Computed values

At the RPBE//rev-vdW-DF2 level, Mo(CH2CHCHCH2)3* → Mo(CH2CHCHCH2)2* + CH2CHCHCH2* on Mo(110) (remark: this method puts whole depositions too far uphill) shows a reaction energy (each species adsorbed separately) of -1.03 eV.
At the r2SCAN+rVV10 level, the etch step (*O)3HfF + HF(g) + H2O(g) → (*O)2HfF2···*OH + H2O(g) (HF adding across the Hf-O back bond, with H2O as the proton's relay; Hf in place of the reacting Si atom) on α-cristobalite SiO2(101) with 4.9 single silanols per nm² (1.63 nm² cell) (remark: not checked against measurements) shows a reaction energy (from the separated reactants to the separated products) of -1.07 eV, a reaction energy (from the separated reactants to the separated products, at the best site found) of -1.40 eV and a reaction energy (from the separated reactants to the adsorbed products, before desorption) of -1.94 eV.
According to optB88-vdW//rev-vdW-DF2, the surface reaction CH3C* + O* ⟶ CH2C* + OH* on the Ru(10-15) slab (remark: not checked against measurements) has a reaction energy (each species adsorbed separately) of -0.01 eV.
According to RPBE//rev-vdW-DF2, the decomposition of the BO adsorbate to B and O adatoms on aluminum-terminated Al3Ta(110) (remark: not checked against measurements) has a reaction energy (each species adsorbed separately) of 0.94 eV.
At the RPBE//rev-vdW-DF2 level, the CH3CH* → CH3* + CH* step on the Al-terminated (110) facet of γ-TiAl (remark: not checked against measurements) shows a reaction energy (each species adsorbed separately) of -0.16 eV.
According to optB88-vdW//rev-vdW-DF2, the reaction Mo((CH3)3CN)2(N(CH3)2)2* + H* → Mo((CH3)3CN)2(N(CH3)2)* + HN(CH3)2* on Si-terminated Mo3Si(110) (remark: this method puts whole depositions too far uphill) has a reaction energy (each species adsorbed separately) of -0.99 eV.
According to r2SCAN+rVV10//rev-vdW-DF2, the reaction cyclo[CH(Si)CHCHCHCH]* → (Cp)* + Si* on Si-terminated hexagonal MoSi2(10-11) (remark: not checked against measurements) has a reaction energy (each species adsorbed separately) of 0.67 eV.
According to rev-vdW-DF2, the reaction Al(iPr-amd)(CH3)2* → Al(iPr-amd)(CH3)* + CH3* on Cu(111) (iPr-amd: N,N'-diisopropylacetamidinate) (remark: this method puts whole depositions too far uphill) has a reaction energy (each species adsorbed separately) of -0.07 eV.